First-principles data

- CaFe2Ni3As3 (Cmcm): DFT-PBE largest on-site spin moment 1.550 Bohr magnetons
- K4Cu3FeF12 (Amm2): PBE+U largest on-site spin moment 4.390 Bohr magnetons
- MnI2 (P-3m1), at 8 GPa: DFT (LDA) (remark: not the ground state) largest on-site spin moment 4.260 Bohr magnetons [experiment: MnI2 (hexagonal, P-3m1) at ambient pressure: ordered moment = 4.6 μB (for Mn, neutron diffraction)]
- sidorenkite (Na3MnCPO7), uniaxial strain ∥ [010]: -1.6%: mBJ largest on-site spin moment 4.588 Bohr magnetons
- cubic perovskite KMnF3 (Pm-3m), spins alternating (001) planes: DFT-PBE largest on-site spin moment 4.891 Bohr magnetons [experiment: KMnF3 (perovskite, Pm-3m): ordered moment = 5.1 μB (for Mn, neutron diffraction)]
- CoPd3 (P4/mmm), with the lattice vectors of CoNi3: DFT-PBEsol (remark: doubtful) largest on-site spin moment 0.995 Bohr magnetons [experiment: unstrained CoPd3 (phase not stated): ordered moment = 2 μB (for Co, neutron diffraction)]
- NiPSe3 (nickel phosphorus triselenide) (R3), -1.5% (0001) biaxial strain: rev-vdW-DF2 largest on-site spin moment 0.887 Bohr magnetons, strain energy per atom 4.478 meV per atom, ⟨σ∥⟩ (tension positive) -2.283 GPa
- Hf2WVO8 (Cmmm), +2% (100) biaxial strain: DFT-HSE06 largest on-site spin moment 2.526 Bohr magnetons